DFT results

1. monoclinic scandium oxyfluoride (P2$_1$/c): HSE06 lattice thermal conductivity in its best direction at 300 K by the Boltzmann equation in HSE06 8.76 W/(m K)
2. Gd4Mo4O11 (Pbam): r²SCAN+U shear modulus 59 GPa, Young's modulus 153 GPa
3. Ca$_4$Al$_2$Si$_2$O$_{11}$ (C2): r2SCAN formation energy -3.29 eV/atom
4. Fe4Co5 (I4/mmm), (301) surface: r2SCAN work function 4.87 eV
5. Fe$_8$Al$_3$(0001) surface (R-3m): r2SCAN work function 4.24 eV
6. CaCr$_4$C$_4$(120) surface (I4/m): r2SCAN surface energy 1.83 J/m2
7. Ni$_2$InSbO$_6$ (R3): r²SCAN+U density 6.73 g/cm³, energy above competing phases 3 meV/atom
8. La$_3$HfPd$_{12}$ (P4/mmm): r2SCAN formation energy -0.83 eV/atom
9. SrGeSe$_2$ (Pmc2$_1$): r2SCAN magnetic moment 0.00 μB/atom
10. Nb2Se9 (P-1): strained cells' levels (r²SCAN, without spin-orbit coupling) holes' deformation potential 0.3 eV
11. Zr4TiN5 (I4/m): r2SCAN width of the clear window above the lowest plasmon 0.00 eV, width of the hyperbolic range of photon energy 0.00 eV, chroma C* 18, lightness L* 93, redness a* -2, yellowness b* 18
12. cubic Cs₂ScInF₆ (No. 225): G0W0 from r²SCAN theoretical excess of the least direct gap over the band gap by G0W0, before the exciton 0.29 eV